DFT results

- TaNbCo<sub>8</sub>Cu<sub>2</sub> [P-4m2], 1:1 superlattice: DFT (PBEsol) DOS within ~0.4 eV of E<sub>F</sub> 1.268 states/eV per atom, spin polarization ratio near the Fermi energy -41.67 %, maximum atom-resolved spin moment 0.645 Bohr magnetons
- Ti<sub>6</sub>GeSb [Amm2], 1:1 superlattice: WC DOS within ~0.4 eV of E<sub>F</sub> 1.004 states/eV per atom
- TiIr<sub>2</sub>Cu [P4/mmm]: MS-PBEl (remark: doubtful: the average over energy may be far from the value at the Fermi level itself, and can even change the other way) DOS within ~0.4 eV of E<sub>F</sub> 0.707 states/eV per atom
- A15 Cr<sub>3</sub>Ge: hybrid DFT (HSE06) DOS within ~0.4 eV of E<sub>F</sub> 0.514 states/eV per atom
- Nb5V5Cr2 [Pmmm], 1 + 1 superlattice: optB86b-vdW DOS within ~0.4 eV of E<sub>F</sub> 1.313 states/eV per atom
- Sc<sub>3</sub>ZnN [Pm-3m]: hybrid DFT (HSE06) DOS within ~0.4 eV of E<sub>F</sub> 0.354 states/eV per atom
- BaSrNi6 [R-3m], 2 + 2 superlattice: DFT (r2SCAN) DOS within ~0.4 eV of E<sub>F</sub> 1.081 states/eV per atom, spin polarization ratio near the Fermi energy -35.73 %, maximum atom-resolved spin moment 0.384 Bohr magnetons
- In4SeS [Amm2]: DFT (PBEsol) DOS within ~0.4 eV of E<sub>F</sub> 0.293 states/eV per atom
- YScAu<sub>2</sub>Cd<sub>2</sub> [P4/mmm], 1:1 superlattice: LAK DOS within ~0.4 eV of E<sub>F</sub> 0.401 states/eV per atom
- Nb<sub>2</sub>S<sub>3</sub> [P2<sub>1</sub>/m]: GFN1-xTB (tight binding) (remark: doubtful: the cell's symmetry or starting geometry may have kept it from a lower structure) DOS within ~0.4 eV of E<sub>F</sub> 1.011 states/eV per atom
- Hf<sub>2</sub>ZrTaW<sub>4</sub>Si<sub>4</sub> [Amm2], 1:1 superlattice: MVS DOS within ~0.4 eV of E<sub>F</sub> 0.588 states/eV per atom
- Ca<sub>2</sub>Ag<sub>3</sub>Ga [R-3m]: hybrid DFT (HSE06) DOS within ~0.4 eV of E<sub>F</sub> 0.419 states/eV per atom
- In<sub>2</sub>SbAs [P4/nmm], 2:2 superlattice: hybrid DFT (HSE06) DOS within ~0.4 eV of E<sub>F</sub> 0.464 states/eV per atom
- Ti<sub>2</sub>ON [P-62m], 1:1 superlattice: DFT (LDA) DOS within ~0.4 eV of E<sub>F</sub> 0.556 states/eV per atom
- CoAlGe [Pnma]: DFT (PBEsol) DOS within ~0.4 eV of E<sub>F</sub> 0.534 states/eV per atom
- Ca<sub>4</sub>Zn<sub>2</sub>Al [R-3m]: HISS DOS within ~0.4 eV of E<sub>F</sub> 0.548 states/eV per atom
- CoSi (cobalt monosilicide) [Pnma]: AM05 DOS within ~0.4 eV of E<sub>F</sub> 0.540 states/eV per atom
- TaTi [Pmmm], 1:1 superlattice: r2SCAN-L DOS within ~0.4 eV of E<sub>F</sub> 1.273 states/eV per atom
- FeCo2Ni2Pt [Amm2], 1 + 1 superlattice: GAM DOS within ~0.4 eV of E<sub>F</sub> 0.976 states/eV per atom, spin polarization ratio near the Fermi energy -69.04 %, maximum atom-resolved spin moment 2.910 Bohr magnetons
- NiAs-type IrSn: DFT (PBEsol) DOS within ~0.4 eV of E<sub>F</sub> 0.449 states/eV per atom
- LaRh<sub>2</sub>Si<sub>2</sub>N [I4/mmm]: SCAN DOS within ~0.4 eV of E<sub>F</sub> 0.359 states/eV per atom
- LaAuCuGaSn [P4/nmm], 1:1 superlattice: MS-B86bl DOS within ~0.4 eV of E<sub>F</sub> 0.466 states/eV per atom
- TaSeS [R-3m], 4:4 superlattice: DFT (LDA) DOS within ~0.4 eV of E<sub>F</sub> 0.492 states/eV per atom
- MgNbFe2 [Fm-3m]: mBEEF DOS within ~0.4 eV of E<sub>F</sub> 1.092 states/eV per atom, spin polarization ratio near the Fermi energy -42.13 %, maximum atom-resolved spin moment 0.378 Bohr magnetons